First-principles data

SevenNet-l3i5 (machine-learned potential) gives In5As2Sb3 (Cm) an elastic Debye temperature of 174.0 K.

TPSS predicts that the (100) surface of Al6AsSb5 (C2) (19.3 Å film) has an ionization energy of 4.94 eV.

optB86b-vdW gives Sb substituting for S (next to 3 Cd and 1 Hg) in Cd5HgS2Se4 (P3) (16.7% Sb) (remark: doubtful: the moment doesn't fit the electron count, so bands are partly filled on this k-mesh) a net spin moment of the cell of 0.501 μB and a largest spin moment on one atom of 0.093 μB.

optB88-vdW gives a neutral selenium monovacancy in LaYGeSe (R3m, no. 160) (28-site supercell) a density of states within about 0.4 eV of the Fermi level of 0.410 states/eV per atom.

DFT-PBEsol predicts that Si4CSn2Ge (P-4m2, no. 115) has a volume of 20.5 Å³ per atom.

DFT-r2SCAN predicts that a neutral tin monovacancy in La-Co-Sn compound La5CoSn (P4/mmm, no. 123) (28-site supercell) has a mean outward shift of the defect site's first shell of neighbours of 0.055 Å and a largest shift of a host atom of 0.442 Å.

DFT-r2SCAN gives As substituting for Sb in Hf4AlC2Sb (P-6m2) (1 in 4) a lattice constant a of 3.326 Å, a lattice constant c of 13.93 Å, a mean distance from the doped site to its 12 nearest neighbours of 3.116 Å and a change in volume per atom of -0.985 %.

PET-MAD-S 1.6 (machine-learned potential) predicts that the V-Mo-Pd compound V2MoPd (P4/nmm, no. 129) has a volume of 14.4 Å³ per atom.

r²SCANh predicts that ordered In0.625Ga0.375As (P3m1, no. 156) has a theoretical widest gap near the Fermi level of 0.620 eV and a theoretical gap between filled and empty levels of 0.620 eV.

DFT-PBEsol gives a (10-10) slab of AlTiSiN (P63mc, no. 186) (slab thickness = 7.4 Å) (remark: doubtful: the cells may differ in a second way, such as a distortion that only some of them made, so their differences needn't come from the stated change) a surface energy of 1.44 J/m².

DFT-HSE06 predicts that the Au-Cu-Sn compound AuCu2Sn3 (P-3m1, no. 164) (remark: doubtful: it includes the strain energy of another functional's geometry) has a formation energy of -0.07 eV per atom.

DFT-HSE06 gives MgZn5STe2Se3 (Pm, no. 6) an energy of mixing from MgZn5SSe5 and MgZn5STe5 in the Pm structure of 4.370 meV/atom.

DFT-PBEsol predicts that substitutional vanadium on the strontium site in strontium copper oxide (Sr2CuO3) (Immm, no. 71) (substitution level 1/10) has a net spin moment of the cell of 0.001 μB and a largest spin moment on one atom of 0.282 μB.

DFT-HSE06 predicts that substitutional thallium on the rubidium site in cubic perovskite RbUO3 (substitution level 1/7) has a theoretical gap between filled and empty levels of 3.340 eV, a net spin moment of the cell of 7 μB and a largest spin moment on one atom of 0.879 μB.

r²SCAN+SOC gives lanthanum silver copper arsenide (La2AgCu3As4) (C222, no. 21) a density of states within about 0.4 eV of the Fermi level of 0.188 states/eV per atom.

DFT (LDA) predicts that a neutral Te vacancy (site 4 of 5) in Cd4HgTe5 (Cm) (30-atom cell, from the pure elements) (remark: doubtful: it includes the strain energy of another functional's geometry) has a formation energy of 2.35 eV.